DFT results

| compound | space group | system | functional | WF [eV] |
|---|---|---|---|---|
| FeB-type ZrGe | - | (2 1 0) face | DFT-r2SCAN | 4.1 |
| ThAl12 | I4/mmm | (001) surface | DFT-r2SCAN | 4.1 |
| SrCu3Si2 | C2/m | (1 0 1) face | DFT-r2SCAN | 3.8 |
| FeCoB | Fmmm | (103) surface | DFT-r2SCAN | 4.7 |